First-principles data

At the r²SCAN level, Ta3WMo2 (P4/mmm, no. 123) shows a formation energy per atom of -0.17 eV atom⁻¹.
At the r²SCAN level, Ti3TaN2 (Cmcm) shows a formation energy per atom of -1.33 eV atom⁻¹.
According to r²SCAN, Nb4CoSi (P4/mcc, no. 124) has a formation energy per atom of -0.35 eV atom⁻¹.
At the r²SCAN level, CaRh2Al9 (I41/amd) shows a formation energy per atom of -0.56 eV atom⁻¹.
At the r²SCAN level, ZrPd9Te2 (P4/mmm, no. 123) shows a formation energy per atom of -0.40 eV atom⁻¹.
At the r²SCAN level, Ti2NbN3 (Immm, no. 71) shows a formation energy per atom of -1.67 eV atom⁻¹.
According to r²SCAN, Ag2Au2Bi (C2/m, no. 12) has a formation energy per atom of 0.04 eV atom⁻¹.
At the r²SCAN level, LaY4Ag (P4/mmm, no. 123) shows a formation energy per atom of -0.08 eV atom⁻¹.
According to r²SCAN, Rh3ZnIn3 (R-3m, no. 166) has a formation energy per atom of -0.46 eV atom⁻¹.
According to r²SCAN, Pd3Cu2As (Cmmm, no. 65) has a formation energy per atom of -0.18 eV atom⁻¹.
At the r²SCAN+rVV10 level, YCuSnSe3 (P21/m) shows a formation energy per atom of -1.07 eV atom⁻¹.
According to r²SCAN+rVV10, NaAg2ScBr6 (R3) has a formation energy per atom of -1.29 eV atom⁻¹.
At the r²SCAN level, filled skutterudite PrFe4P12 shows a formation energy per atom of -0.54 eV atom⁻¹.
At the r²SCAN+rVV10 level, Ba6SnTe3I2 (C2/m, no. 12) shows a formation energy per atom of -1.78 eV atom⁻¹.
At the r²SCAN level, Fe4Ni15Cu (P4/mmm, no. 123) shows a formation energy per atom of -0.10 eV atom⁻¹.
According to r²SCAN, LaCoZr2N4 (Cmcm) has a formation energy per atom of -1.50 eV atom⁻¹.
According to r²SCAN, Pd6AgAl (P4/mmm, no. 123) has a formation energy per atom of -0.32 eV atom⁻¹.
At the r²SCAN level, Na3Yb2(BO3)3 (Amm2, no. 38) shows a formation energy per atom of -2.73 eV atom⁻¹.
According to r²SCAN, Zr3Pd2In (P4/mmm, no. 123) has a formation energy per atom of -0.53 eV atom⁻¹.
At the r²SCAN level, Ca8Ir2In (C2, no. 5) shows a formation energy per atom of -0.31 eV atom⁻¹.
According to r²SCAN, Ca2ZrTiO6 (P21/c) has a formation energy per atom of -3.51 eV atom⁻¹.
According to r²SCAN+rVV10, Rb2Bi2PaS6 (C2/m, no. 12) has a formation energy per atom of -1.20 eV atom⁻¹.
At the r²SCAN level, SrRh2Si2 (I4/mmm, no. 139) shows a formation energy per atom of -0.98 eV atom⁻¹.
According to r²SCAN, La2PtCu4Ge3 (P-4m2) has a formation energy per atom of -0.58 eV atom⁻¹.